Calculated properties

With RPBE//r²SCAN+rVV10, we obtain for the reaction Hf* + 4 F* + 2 PEt3(g) → Hf vacancy + HfF4(PEt3)2(g) at a top Hf atom (originally bonded to 6 F; already out on the surface, 6.3 Å from its lattice site) on fluorinated monoclinic HfO2(-111), with 18.3 F per nm² (in a rebuilt form of the surface, 1.31 nm² cell) (remark: not checked against measurements; the surface has many rebuilt forms, and lower ones may exist; the surface is metastable, as it has a lower form) an overall energy of reaction per atom etched of 0.21 eV.